DFT results

Formula, Space group, Case, Theory, Remark, Result
CuPt-ordered Al0.5Ga0.5As, -, "neutral gallium-site vacancy, 28-site supercell, all Δμ = 0 relative to the elemental phases", PET-OMat-S (machine-learned potential), -, defect formation enthalpy ΔHf 3.4 eV
cubic Ga3BaNaP4, P-43m, -, PBE, -, E_form -0.1 eV/atom
tetragonal BeAgP, P4/nmm, -, PBE, -, N(E) within ~0.4 eV of EF 0.067 states/eV per atom
trigonal GeSi5C6, P3m1, "neutral interstitial copper, calculated in a cell of 48 atoms", r2SCAN, -, calculated largest gap near EF 2.213 eV; calculated occupied-unoccupied gap 0.000 eV
tetragonal ordered Zr0.5Ti0.5N, P4/mmm, -, PBE, -, unit-cell edge length a 3.150 angstrom; length of lattice vector c 4.437 angstrom; crystal density 6.302 g/cm³; ⟨dNN⟩ 2.218 angstrom; smallest interatomic separation 2.218 angstrom
rhombohedral CdGeP2, R3m, "indium-for-germanium substitution, 1 out of 7", rev-vdW-DF2, doubtful: it includes the strain energy of another functional's geometry, substitution energy E_sub -0.6 eV
monoclinic Zn2CdTe3, Cm, -, RPBE, -, calculated largest gap near EF 0.903 eV; calculated occupied-unoccupied gap 0.903 eV
monoclinic Ge2SnSi3N8, C2, -, LDA, -, V/N 11 Å^3/atom
monoclinic ordered MoS1.5Se0.5, P21/m, -, rev-vdW-DF2, -, mean spacing of neighbouring layers 6.281 angstrom
ordered PbS0.5Se0.5, -, 2D slab, HSE06, doubtful, electron affinity (EA) 2.7 eV
rhombohedral AlGaBi2O6, R3, "titanium-for-bismuth substitution (site 1 of 2), 1 out of 8", PBE0+D3(BJ)-ATM, doubtful, calculated largest gap near EF 3.354 eV
GeSi2, P-3m1, "(11-20) surface, 7.8 Å film, hydrogen-capped", HSE06@PBE, -, electron affinity (EA) 3.2 eV